a ZrTiC2(11-20) slab (R-3m) (6.4 Å thick layer) was studied in r²SCAN, where its γ_surf equals 3.27 J m⁻². Hg substituting for In (site 1 of 2) in RbAcIn2Br6 (R3) (1 in 6) was studied in HSE (remark: doubtful: it includes the strain energy of another functional's geometry), where its substitution energy equals 1.40 eV. A vanadium atom occupying a Ti lattice site (14-fold site) in Ti3NbMn4 (Pmmm) (1 out of 12) was studied in optB88-vdW (remark: doubtful: it includes the strain energy of another functional's geometry), where its substitution energy equals 0.06 eV. a Hf2Fe3Sn(10-10) slab (P63/mmc) (13.1 Å thick layer) was studied in MS-B86bl, where its magnetic moment per atom equals 0.78 μB/atom. Within HSE, the (100) surface of HfZr2Cr2N5 (C2/m) (10.4 Å film) is found to have a computed band gap of 0.00 eV. a ScHfCo2(110) slab (P4/mmm) (6.6 Å thick layer) was studied in HSE, where its computed band gap equals 0.00 eV. Within LAK, a neutral S interstitial in RbHS (Cmcm) (24-atom cell, from the pure elements) (remark: doubtful: it includes the strain energy of another functional's geometry) is found to have a ΔE_f of 0.42 eV. Within PET-OMat-S (machine-learned potential), VRu3 (P63/mmc) is found to have an E_form of -0.09 eV atom⁻¹.